| Compound | Space group | Case | Theory | Calculated bandgap energy [eV] |
|---|---|---|---|---|
| orthorhombic Nb11Os | Immm | at 12 GPa | HISS | 0.00 |
| orthorhombic BaSrAl4S4Se4 | C222 | at 4 GPa | hybrid DFT (HSE06) | 4.34 |